Computed values

## monoclinic ZrO2, gallium–germanium complex (Ga_Zr–Ge_Zr), charge 0, spin 1/2, about C1 symmetry, nucleus: Zr with 7 O at 2.09 to 2.25 Å, 3.36 Å from the atom with the most spin
r2SCAN on HSE06 geometries results
remark: a lower, rearranged state exists; the isotropic part lacks core polarization; in a test radical the isotropic part was over 25% off the all-electron value
⁹¹Zr dipolar hyperfine term T (A∥ = a_iso + 2T): 0.27 MHz